{"compound": "tetragonal CdHg2ZnTe4 (cadmium mercury zinc telluride)", "space_group": "P-4m2, No. 115", "system": "(110) biaxial strain, ε = +1%", "method": "Stillinger-Weber (force field)", "lowest optical phonon at the zone centre (negative if imaginary) [cm⁻¹]": 36.41}
{"compound": "cubic CaYCuGa intermetallic", "space_group": "F-43m, No. 216", "method": "DFT-PBEsol", "lowest optical phonon at the zone centre (negative if imaginary) [cm⁻¹]": 77.43, "electron-phonon coupling constant λ": 0.689, "electrons' mean free path at 300 K [nm]": 3.209}
{"compound": "orthorhombic ordered In0.75Ga0.25Sb", "space_group": "Amm2, No. 38", "method": "DFT-PBEsol", "lowest optical phonon at the zone centre (negative if imaginary) [cm⁻¹]": 29.31, "mean lattice thermal conductivity at 300 K [W/(m K)]": 9.207, "mean lattice thermal conductivity at 300 K with a single isotope of each element [W/(m K)]": 9.257}
{"compound": "orthorhombic Al2In2NP3", "space_group": "Pmm2, No. 25", "system": "-1.5% uniaxial strain parallel to [010]", "method": "hybrid DFT (HSE06)", "lowest optical phonon at the zone centre (negative if imaginary) [cm⁻¹]": 69.45}
{"compound": "Na2PbCdCl6", "space_group": "R3", "system": "+0.5% uniaxial strain along [1-100]", "method": "DFT (r2SCAN)", "lowest optical phonon at the zone centre (negative if imaginary) [cm⁻¹]": 60.57, "mean electronic relative permittivity": 3.201, "long-wavelength refractive index (mean over directions)": 1.789}
{"compound": "monoclinic Hg5S2SeTe2", "space_group": "C2/m, No. 12", "method": "PET-OMat-S (machine-learned potential)", "lowest optical phonon at the zone centre (negative if imaginary) [cm⁻¹]": -59.25}
{"compound": "monoclinic K2CaCl4 (potassium calcium chloride)", "space_group": "C2/m, No. 12", "system": "(010) biaxial strain, ε = -1%", "method": "DFT (r2SCAN)", "lowest optical phonon at the zone centre (negative if imaginary) [cm⁻¹]": 67.98, "mean electronic relative permittivity": 2.489, "long-wavelength refractive index (mean over directions)": 1.578}
{"compound": "cubic Ca3AlO (calcium aluminum oxide)", "space_group": "Pm-3m, No. 221", "system": "uniaxial strain ∥ [110]: +1%, transverse dimensions constant", "method": "HSE03", "lowest optical phonon at the zone centre (negative if imaginary) [cm⁻¹]": 150.2}